Simulation summary

formula; symmetry; case; functional; remark; result
perovskite BaTiO3 with 1 Ga for Ti and 1 F for O in 8 formula units; -; lowest arrangement found, stress-free, space group Cm, pseudocubic axes a ≤ b ≤ c; LDA; the same calculation in PBEsol on the r2SCAN+rVV10 structure missed its lab check; "high-frequency dielectric constant along a 6.11; ε^∞_bb 6.11; optical permittivity ε∞ along c 5.58"
reaction SiH2Br* → SiH2* + Br* on Si-terminated ZrSi2(021) (axes c < a < b); -; -; r2SCAN+rVV10//rev-vdW-DF2; not checked against measurements; ΔEr (each adsorbed species calculated separately) -0.80 eV
low quartz (silica); -; Sn-O pair (Sn_Si–O_i), net charge +2, spin quantum number 1, approx. C1 local symmetry; r2SCAN on HSE06 geometries; "such values missed their lab check; not corrected for spin contamination; values under 150 MHz may be the supercell's"; "spin-spin dipolar zero-field splitting parameter D 57047 MHz; magnitude of the zero-field splitting parameter E (spin-spin contribution only) 73 MHz"
amorphous InGaZnO4 with a low mass density of 5.24 g cm⁻³; -; O atom (neighbours Ga at 1.93 Å (which has 4 O), In at 2.10 Å (5 O), Zn at 2.23 Å (4 O), In at 2.28 Å (5 O)), no defects, quench #4, broadening = 1 eV, energy calibrated to expt. ZnO peak; r2SCAN with a full core hole; "such values missed their lab check; a learned potential made the glass"; "O K-edge onset energy (σ = 0.25 Mb) 531.84 eV; O K-edge absorption centroid position in the 528–548 eV window 538.41 eV; X-ray absorption peak energy Ep (O K edge, 1st of 4 peaks) 533.3 eV; O K-edge absorption peak energy (2nd of 4 peaks) 537.4 eV; photon energy at the 3rd of 4 O K-edge absorption maxima 539.8 eV; location of the 4th of 4 maxima in the O K-edge absorption cross-section 541.9 eV"
bare, unpassivated (0001) surface of the α polymorph of Al2O3; -; "surface O atom (bonded to 2 Al, and to Mo of the adsorbate; 0.4 Å above the adsorbate-free surface's top heavy atom) beside reacted MoF6 (split into F4Mo (on Al and O) and 2 × F (on Al)), adsorbed at a surface density of 0.73 × 10¹⁴ per cm²"; HSE06 ΔSCF on r2SCAN+rVV10 geometries; "its lab check passed, but had no case like this; other products may be lower; less sure, as electrons probably drifted into a level that the hole pulls down"; "O 1s core ionization energy (relative to the vacuum level of the surface with no adsorbate, calibrated using one experimental peak) 537.14 eV; O 1s core-level shift with respect to the substrate line 1.90 eV"
bare NiAl(110); -; "surface Ni atom (bonded to 6 Al and 4 Ni, and to C of the adsorbate; level with the adsorbate-free surface's top heavy atom; one of 2 alike) beside intact adsorbed Cr(CO)6, coverage 1.08 per nm²"; r2SCAN ΔSCF on r2SCAN+rVV10 geometries; "its lab check passed, but had no case like this; at best metastable, as a reacted form is lower"; "Ni 2p3/2 core-electron binding energy (CEBE) from EF on a scale anchored to one measured line 853.57 eV; Ni 2p3/2 core-level shift with respect to the substrate line 0.69 eV; ΔBE_initial(Ni 2p3/2) vs. substrate peak 0.69 eV; final-state relaxation term in BE(Ni 2p3/2) − BE(substrate Ni 2p3/2) 0.00 eV"
surface reaction CH2CCHCH_ads → CHCHCCH_ads + H_ads on single-crystal Rh(111); -; -; optB88-vdW//rev-vdW-DF2; not checked against measurements; ΔEr (each adsorbed species calculated separately) 0.01 eV
clean ruthenium (0001) surface; -; "reaction [C2H5O]* + Ru(tmm)(CO)3 → [C2H5O]Ru(tmm)(CO)2* + CO (Ru(tmm)(CO)3 = tricarbonyl(trimethylenemethane)ruthenium) at a full inhibitor layer of ethanol (bound by EtOH → C2H5O* + ½ H2; 5.7 per nm²), less one molecule per cell,, at a gas pressure of 10 Pa, in a 1.57 nm² simulation cell"; transition-state theory on r2SCAN+rVV10; "not checked against measurements; with estimated vibrations"; "Ea for desorption of the gaseous product (Arrhenius, 250 °C) 0.66 eV; log10 of the prefactor of desorption of the gaseous product in s⁻¹ at 250 °C 14.6; base-10 logarithm of the product desorption rate constant in s⁻¹ at 250 °C 8.3"
zinc-blende Si0.5Ge0.5; -; Cu at an interstitial site (Cu_i), ordered alloy, lowest-energy configuration for each charge state; r2SCAN; not checked against measurements; isotropic elastic dipole in charge state 0 (positive for lattice expansion) 3.7 eV
pair of neutral Be and Ne atoms in vacuum; -; lowest-energy state found, classical scattering from the repulsive branch, as a function of c.m. collision energy; scalar-relativistic LDA; not checked against measurements; "σMT(E = 100 eV) 1.23 Å²; σMT(E = 300 eV) 0.601 Å²; σMT(E = 1000 eV) 0.198 Å²; σMT(E = 3000 eV) 0.0626 Å²"
wurtzite gallium nitride; No. 186; O-vacancy pair (ON–VGa), charge +1, spin 3/2, about Cs symmetry, nucleus: O with 3 Ga at 1.91 to 1.92 Å, part of the defect, 3.57 Å from the atom with the most spin; r2SCAN on HSE06 geometries; "a state with opposed spins is lower; the ground state is unsure; in a test radical the isotropic part was over 25% off the all-electron value"; "¹⁷O A_iso -1.26 MHz; oxygen-17 anisotropic hyperfine constant b, defined by A∥ = a + 2b -0.99 MHz"
a-InGaZnO (In:Ga:Zn = 2:1:1); -; O atom (bonded to 2 In and 1 Ga at 1.86 to 2.18 Å), non-defective cell, melt-quench realization 6; HSE06 on r2SCAN geometries; "such values missed their lab check; a learned potential made the glass"; ¹⁷O quadrupolar coupling constant C_Q 5.24 MHz
periclase (magnesium oxide); -; Cu at an interstitial site (Cu_i), q = +1; HSE06; rough, as an atom is too loosely held to be harmonic; onsite force constant Φii of the copper atom along any direction 15.8 eV/Å²
(110) surface of molybdenum with a 2×1 superstructure of oxygen in threefold hollows at half-monolayer coverage; -; "O atom (in O4Ru; bonded to Ru, and to 3 Mo of the surface; one of 2 alike) of reacted RuO4 (split into O3Ru (on Mo) and O (on Mo)), adsorbed at a surface density of 0.89 × 10¹⁴ per cm²"; RPBE ΔSCF on r2SCAN+rVV10 geometries; "not checked against measurements; other products may be lower"; ΔEB(O 1s) relative to Ru-bonded O in RuO4 gas with the surface's pre-adsorption work function added -4.02 eV
S substituting for W at the coincidence interface of tetragonal WSi2(110) with Si-terminated 3C-SiC(111); -; 1 solute per 0.71 nm², 4:9 surface unit cell match, twist angle 0.2°, SiC strain -1.7% and -2.5%; r2SCAN; "not checked against measurements; an idealized interface, with no sites tried inside the SiC"; bulk-to-free-surface segregation energy of a substitutional solute, bulk WSi2 to WSi2 fracture surface (negative ⇒ segregation favoured) -5.74 eV
an N dangling bond (backed by two Al and one Ga) with added H near the interface of SiO2 on the polar faces of Al0.25Ga0.75N; -; 1.0 Å into the Al0.25Ga0.75N from interface 2, the N face, (000-1), of Al0.25Ga0.75N against SiO2; r2SCAN; "one site in one model; shallow levels aren't counted; a lower structure may be missing"; charge state stable throughout the band gap of Al0.25Ga0.75N 0.00 e